First-principles data

We ran PBEsol on a Ge substitutional on Pd in MoSi2-type Ti₂Pd (I4/mmm) (sublattice concentration 1/9) and found that its ΔE_sub is 0.21 eV.